tricarbonyl(1,3-cyclohexadiene)ruthenium adsorbed on amorphous SiO2 with 4.1 F per nm², non-dissociative adsorption, θ = 0.69 nm⁻² / r2SCAN+rVV10 (remark: one small patch, and a learned potential made the glass; the surface is metastable, as it has a lower form) / shortest nonbonded distance from adsorbate H to surface F: 2.25 Å / largest change in Ru-C bond length on adsorption: 0.016 Å
SiMe3(NMe2) adsorbed on β-Si3N4(0001) with 6.0 F and 6.0 NH per nm², coverage 0.67 per nm², intact / r2SCAN+rVV10 / shortest nonbonded distance from adsorbate H to surface F: 2.36 Å / largest change in Si-N bond length on adsorption: 0.012 Å / largest change in C-N bond length on adsorption: 0.010 Å
RuCp2 adsorbed on fluorinated α-Al2O3(0001), with 15.3 bridging F per nm², coverage 0.73 per nm², intact / r2SCAN+rVV10 / shortest nonbonded distance from adsorbate H to surface F: 2.55 Å